First-principles data

RbPuTiBr6 in Cc by r2SCAN+U+rVV10 → spontaneous magnetization 0.25 T
Ag₂EuCsTe₄ in P4mm by r2SCAN+rVV10 → spontaneous magnetization 0.31 T, spin polarisation P(E_F) 74 %
Rb2AgMnS4 in Fddd by r2SCAN+rVV10 → spontaneous magnetization 0.11 T
YPu5P6 in C2/m by r²SCAN → spontaneous magnetization 1.03 T, spin polarisation P(E_F) 90 %
Cu₂Tl₂RbBr₇ in R32 by r2SCAN+rVV10 → spontaneous magnetization 0.056 T, spin polarisation P(E_F) -95 %
Zr2TiInO in P4/mmm by r²SCAN → spontaneous magnetization 0.14 T, spin polarisation P(E_F) 25 %
CaNiUS3 in Cmcm by r²SCAN → spontaneous magnetization 0.19 T
Ce₂HS₂F in P-6m2 by r²SCAN → spontaneous magnetization 0.21 T
NpCu₂CeO₂S₂ in P4mm by r²SCAN → spontaneous magnetization 0.45 T
V₂NbSe₂S₄ in P3m1 by r2SCAN+rVV10 → spontaneous magnetization 0.059 T, spin polarisation P(E_F) 8 %
Ba₆Sb₃O in Cmc2₁ by r2SCAN+rVV10 → spontaneous magnetization 0.024 T, spin polarisation P(E_F) 64 %
Mn₂Cs₃Br₈ in R-3m by r2SCAN+U+rVV10 → spontaneous magnetization 0.22 T, spin polarisation P(E_F) 100 %
Pt₄TiY₂Ge₃ in P-4m2 by r²SCAN → spontaneous magnetization 0.049 T, spin polarisation P(E_F) -24 %
VCrMg₆O₈ in P4/mmm by r2SCAN+U → spontaneous magnetization 0.076 T, spin polarisation P(E_F) 100 %
Sn₂NiSc₃ in Pnma by r²SCAN → spontaneous magnetization 0.063 T, spin polarisation P(E_F) 5 %
NpAuTlTe₃ in P2₁/m by r2SCAN+rVV10 → spontaneous magnetization 0.20 T, spin polarisation P(E_F) 71 %
Sn₂PdLa₃ in Pnma by r²SCAN → spontaneous magnetization 0.060 T, spin polarisation P(E_F) 64 %
Ni₅Sr in P6/mmm by r²SCAN → spontaneous magnetization 0.36 T, spin polarisation P(E_F) -71 %
Ir₄Ni₅W in P-1 by r²SCAN → spontaneous magnetization 0.25 T, spin polarisation P(E_F) 3 %
Au₂Ni₃Ba in P6/mmm by r²SCAN → spontaneous magnetization 0.14 T, spin polarisation P(E_F) -58 %
PaSrLi₂Br₈ in P-1 by r2SCAN+rVV10 → spontaneous magnetization 0.030 T
Mn₄Cu₃YbO₁₂ in Im-3 by r2SCAN+U → spontaneous magnetization 0.55 T, spin polarisation P(E_F) 100 %
ZrMnAs2 in P4/nmm by r²SCAN → spontaneous magnetization 0.58 T, spin polarisation P(E_F) -56 %
Ni₂₁U₂B₆ in Fm-3m by r²SCAN → spontaneous magnetization 0.029 T, spin polarisation P(E_F) 7 %
RuMgY₃ in Fmmm by r²SCAN → spontaneous magnetization 0.019 T, spin polarisation P(E_F) 7 %
FeMn₃Li₄O₈ in R-3m by r2SCAN+U → spontaneous magnetization 0.56 T
Mn₄BiCa₃O₁₂ in Pm by r2SCAN+U → spontaneous magnetization 0.70 T, spin polarisation P(E_F) 100 %
NiCrV₆ in Cmmm by r²SCAN → spontaneous magnetization 0.038 T, spin polarisation P(E_F) 24 %
Mn₆O₁₁F in Amm2 by r2SCAN+U → spontaneous magnetization 0.88 T, spin polarisation P(E_F) 100 %
Np₃NaRb₂S₈ in Pc by r2SCAN+rVV10 → spontaneous magnetization 0.22 T
AlCo₁₀B₃ in Fm-3m by r²SCAN → spontaneous magnetization 1.06 T, spin polarisation P(E_F) -68 %
Pu₄UO₁₀ in I4/m by r²SCAN → spontaneous magnetization 1.06 T, spin polarisation P(E_F) 100 %